Computed values

DFT-r2SCAN predicts that a Ga atom (neighbours O at 1.79, 1.85, 1.87 and 1.89 Å; nearest metal Zn at 3.12 Å; 4.51 Å from the defect) at an O vacancy (charge +1; the missing O was bonded to 1 In, 1 Ga and 2 Zn; nearest metals Ga at 1.9 Å, In at 2.2 Å, Zn at 2.4 Å, Zn at 2.6 Å and Ga at 3.4 Å) in a-InGaZnO4 (cooling rate 270 K/ps) (remark: not checked against measurements; a learned potential made the glass; this method's Ga and In couplings were 30 to 70% too small in two measured radicals; the isotropic part lacks core polarization; this form is never the stable one in HSE06) has an isotropic hyperfine parameter for ⁶⁹Ga of 61.2 MHz, a smallest-magnitude principal component of the ⁶⁹Ga HFC tensor of 58.5 MHz, an intermediate-magnitude principal value of the ⁶⁹Ga hyperfine tensor of 58.6 MHz and a principal ⁶⁹Ga HFCC (largest in magnitude) of 66.3 MHz.

transition-state theory on ωB97M-V//r2SCAN+rVV10 with a CCSD(T) cluster correction gives the etch step (*NH)2(*O)SiF + HF(g) + H2O(g) → (*NH)(*O)SiF2···*NH2 + H2O(g) (HF adding across the Si-N back bond, with H2O as the proton's relay; NH in place of two of the site's O neighbours) on hydroxylated α-cristobalite SiO2(101) with 4.9 single silanols per nm² (1.63 nm² cell) (remark: r2SCAN+rVV10 missed its lab check on barriers) a log10 k_ads→TS (s⁻¹) at 25 °C, adsorbed state as reactant of -4.9, a log10 k_ads→TS (s⁻¹) at 250 °C, adsorbed state as reactant of 2.2 and a log10 k_ads→TS (s⁻¹) at 600 °C, adsorbed state as reactant of 5.9.